DFT results

A sulfur substitutional on tellurium (next to 1 Bi and 5 Sn) in Sn<sub>4</sub>BiTe<sub>5</sub> (I4/m) (1 in 15) was studied in HSE12s (remark: doubtful: the cells may differ in a second way, such as a distortion that only some of them made, so their differences needn't come from the stated change), where its density of states within about 0.4 eV of the Fermi level equals 0.269 states/eV per atom.
Within SCAN, a neutral C-on-Si antisite (site 5 of 5) in Si5C3 (P3m1) (32-atom cell) is found to have a density of states within about 0.4 eV of the Fermi level of 0.131 states/eV per atom.
Ti<sub>3</sub>VC<sub>3</sub>N (Cm) was studied in DFT (PBEsol), where its density of states within about 0.4 eV of the Fermi level equals 0.333 states/eV per atom.
Within SCAN+rVV10, a silicon substitutional on titanium in δ′-Ti<sub>2</sub>N (I4<sub>1</sub>/amd) (1 in 20) is found to have a density of states within about 0.4 eV of the Fermi level of 0.469 states/eV per atom.
Within v2-sregTM, Sc<sub>8</sub>AsPBi<sub>6</sub> (Immm) is found to have a density of states within about 0.4 eV of the Fermi level of 0.253 states/eV per atom.
Li<sub>4</sub>NbSnF<sub>12</sub> (C2/m) was studied in DFT (PBEsol) (remark: doubtful: the average over energy may be far from the value at the Fermi level itself, and can even change the other way), where its density of states within about 0.4 eV of the Fermi level equals 0.537 states/eV per atom.
Within HSE06 hybrid DFT, a silicon substitutional on gallium in MgGa (P-6m2) (1 in 18) (remark: doubtful) is found to have a density of states within about 0.4 eV of the Fermi level of 0.305 states/eV per atom.
NiPo (P6<sub>3</sub>/mmc) was studied in DFT (PBEsol), where its density of states within about 0.4 eV of the Fermi level equals 0.629 states/eV per atom.
Within r2SCAN meta-GGA, ZrFe<sub>4</sub>Al<sub>8</sub> (I4/mmm) is found to have a density of states within about 0.4 eV of the Fermi level of 0.443 states/eV per atom, a spin polarisation near the Fermi level of -23.71 % and a largest spin moment on one atom of 1.910 μB.
U2SbN2 (I4/mmm) was studied in DFT (PBEsol), where its density of states within about 0.4 eV of the Fermi level equals 1.580 states/eV per atom, its spin polarisation near the Fermi level equals 83.15 % and its largest spin moment on one atom equals 1.167 μB.
Within HSE06 hybrid DFT, Hf<sub>4</sub>GaSi (I422) is found to have a density of states within about 0.4 eV of the Fermi level of 0.511 states/eV per atom, a shear modulus (Hill average) of 97.07 GPa, a Young's modulus (Hill average) of 235.1 GPa, an elastic constant C11 of 247.0 GPa, an elastic constant C12 of 82.51 GPa and an elastic constant C13 of 72.56 GPa.
Within DFT (PBEsol), Nb substituting for Mo in TiMoC2 (R-3m) (1 in 7) is found to have a density of states within about 0.4 eV of the Fermi level of 0.345 states/eV per atom.
Within vdW-DF-cx, a neutral Rh-on-La antisite in La2Rh3Co2B4 (Fmmm) (33-atom cell) is found to have a density of states within about 0.4 eV of the Fermi level of 0.371 states/eV per atom.
A neutral yttrium antisite on the silver site in Y<sub>3</sub>Ag<sub>3</sub>SnSe<sub>8</sub> (R-3m) (30-atom cell) was studied in DFT (PBEsol), where its density of states within about 0.4 eV of the Fermi level equals 0.130 states/eV per atom.
W substituting for Mo (site 1 of 2) in ZrTaMo2S8 (Pmm2) (1 in 4) was studied in rVV10, where its density of states within about 0.4 eV of the Fermi level equals 0.546 states/eV per atom.
Within DFT-LDA, cubic CoSe<sub>2</sub> is found to have a density of states within about 0.4 eV of the Fermi level of 0.733 states/eV per atom.
Within DFT (PBEsol), an indium substitutional on zinc in AgZnGa (I4mm) (1 in 9) is found to have a density of states within about 0.4 eV of the Fermi level of 0.239 states/eV per atom.
Lu2PdCu (Pmc21) was studied in r2SCAN meta-GGA, where its density of states within about 0.4 eV of the Fermi level equals 0.584 states/eV per atom, its shear modulus (Hill average) equals 31.08 GPa, its Young's modulus (Hill average) equals 83.75 GPa, its Poisson's ratio (Hill average) equals 0.347, its longitudinal speed of sound in a polycrystal equals 3.539 km/s and its transverse speed of sound in a polycrystal equals 1.711 km/s.
Within AM05, a neutral calcium antisite on the aluminum site in Ca<sub>2</sub>RhAl<sub>3</sub> (R-3m) (24-atom cell) is found to have a density of states within about 0.4 eV of the Fermi level of 0.534 states/eV per atom.
A neutral magnesium antisite on the tin site in MgPt<sub>6</sub>Sn (P4/mmm) (32-atom cell) was studied in DFT (PBEsol), where its density of states within about 0.4 eV of the Fermi level equals 0.655 states/eV per atom.
Within optB86b-vdW, a manganese substitutional on vanadium in ZnV<sub>2</sub>O<sub>4</sub> (I4<sub>1</sub>/amd) (1 in 8) is found to have a density of states within about 0.4 eV of the Fermi level of 0.590 states/eV per atom, a spin polarisation near the Fermi level of 4.77 %, a net spin moment of the cell of 2.359 μB and a largest spin moment on one atom of 3.647 μB.
Within HSEsol, a copper substitutional on cobalt in V<sub>3</sub>Co (Pm-3n) (1 in 8) is found to have a density of states within about 0.4 eV of the Fermi level of 0.630 states/eV per atom.
Within r2SCAN meta-GGA, an aluminum substitutional on iron in L12 Ni<sub>3</sub>Fe (Pm-3m) (1 in 8) is found to have a density of states within about 0.4 eV of the Fermi level of 0.584 states/eV per atom, a spin polarisation near the Fermi level of -52.21 %, a net spin moment of the cell of 37.74 μB and a largest spin moment on one atom of 3.210 μB.
A scandium substitutional on niobium (next to 4 Nb and 4 Ti) in TiNb<sub>3</sub> (P4/mmm) (16.7% Sc) was studied in r2SCAN meta-GGA, where its density of states within about 0.4 eV of the Fermi level equals 1.427 states/eV per atom.
Sr<sub>2</sub>IrPt (R3m) was studied in TM, where its density of states within about 0.4 eV of the Fermi level equals 0.884 states/eV per atom.
Pd2Hf3Si4 (C2/m) was studied in HSE06 hybrid DFT, where its density of states within about 0.4 eV of the Fermi level equals 0.279 states/eV per atom.
Within HSEsol, MnPd2Ga (P4/mmm) is found to have a density of states within about 0.4 eV of the Fermi level of 0.344 states/eV per atom, a spin polarisation near the Fermi level of -15.42 % and a largest spin moment on one atom of 4.424 μB.
Within r2SCAN+SOC, Zn substituting for Ga (8-fold site) in Sr2Pt4PdGa3 (P-4m2) (1 in 12) is found to have a density of states within about 0.4 eV of the Fermi level of 0.384 states/eV per atom.
ordered Hf<sub>4.5</sub>Ti<sub>0.5</sub>N<sub>2</sub> (P1) (far pair) was studied in r2SCAN meta-GGA, where its density of states within about 0.4 eV of the Fermi level equals 0.529 states/eV per atom and its interaction energy of the pair (negative for attraction) equals -0.026 eV.
A manganese substitutional on gallium in MAX-phase Ta<sub>2</sub>GaC (1 in 8) was studied in r2SCAN meta-GGA, where its density of states within about 0.4 eV of the Fermi level equals 0.352 states/eV per atom, its spin polarisation near the Fermi level equals -2.67 %, its net spin moment of the cell equals 3.408 μB and its largest spin moment on one atom equals 3.909 μB.
Within DFT (PBEsol), Co<sub>2</sub>PtNi<sub>3</sub> (R-3m) is found to have a density of states within about 0.4 eV of the Fermi level of 1.238 states/eV per atom, a spin polarisation near the Fermi level of -60.91 %, a shear modulus (Hill average) of 100.1 GPa, a Young's modulus (Hill average) of 263.9 GPa, an elastic constant C11 of 412.1 GPa and an elastic constant C12 of 181.3 GPa.
Within r2SCAN meta-GGA, Zr substituting for Y (3-fold site) in Y2PTe (R3m) (1 in 14) is found to have a density of states within about 0.4 eV of the Fermi level of 0.403 states/eV per atom.